When the reaction O-H* + ZnEt2 → O-ZnEt* + C2H6 (ZnEt2 = diethylzinc) at a full inhibitor layer of aniline (bound by aniline + OH* → C6H6N* + H2O; 4.2 per nm²), less one molecule per cell, on OH-terminated amorphous HfO2 (6.7 OH nm⁻²) (1.19 nm² cell, gas at 10 Pa) is calculated with transition-state theory on HSE06-D3(BJ)//r2SCAN+rVV10 (remark: not checked against measurements; one patch of a glass that a learned potential made; with estimated vibrations), the Arrhenius activation energy of the reaction from the adsorbed state (250 °C) is 0.53 eV, the log10 of the rate constant of the reaction from the adsorbed state in s⁻¹ (250 °C) is 6.6, the log10 of the reverse rate constant in s⁻¹ (250 °C) is -1.5 and the log10 of the reaction probability per collision (250 °C) is -3.7.